DFT results

Task: estimate the HSEsol+SOC result for an isolated sheet of Br4InOTa (space group C2, no. 5) (1 layer).
Answer: conduction-band effective mass 0.47 m₀

Q: What does r²SCAN+D3(BJ) give for an isolated sheet of S2Te (space group C2, no. 5) (2 layers)?
A: The conduction-band effective mass is 0.66 m₀.

Q: What does r²SCAN+D3(BJ)-ATM give for MgCd3S2Se2 (space group R3m)?
A: The conduction-band effective mass is 0.15 m₀.

Q: What does DFT (PBEsol) give for AsCdGeP (space group Cc, no. 9) (remark: doubtful: the gap is so narrow that the bands may be inverted)?
A: The conduction-band effective mass is 0.03 m₀.

Q: What does DFT (PBEsol) give for BiLaO6SrZr (space group R3, no. 146) (remark: doubtful: two programs disagree under PBEsol)?
A: The conduction-band effective mass is 0.96 m₀.

Task: estimate the r2SCAN meta-GGA result for AuCsSe2Te (space group C2/c, no. 15).
Answer: conduction-band effective mass 0.40 m₀

Q: What does DFT-LDA give for zircon-type O4VY?
A: The conduction-band effective mass is 1.04 m₀.

Q: What does DFT (PBEsol) give for HfZr3O8 (space group Pm)?
A: The conduction-band effective mass is 0.97 m₀.

Task: estimate the DFT (PBEsol) result for O4SnTi (space group I41md, no. 109).
Answer: conduction-band effective mass 0.91 m₀

Task: estimate the HLE16 result for an isolated sheet of AlPS4 (space group C2/m, no. 12) (3 layers).
Answer: conduction-band effective mass 0.59 m₀

Task: estimate the rev-vdW-DF2 result for HgHI (space group P1).
Answer: conduction-band effective mass 0.38 m₀

Q: What does r²SCAN+rVV10 give for CrGaSe3 (space group P21/m, no. 11) (remark: doubtful)?
A: The conduction-band effective mass is 1.76 m₀.